V3PtS3Se5 [P3m1] / r²SCAN+rVV10 / total magnetic moment per atom: 0.26 Bohr magnetons per atom
ScSnTe [P4/nmm] / HSE06 / volume: 25.1 Å3/atom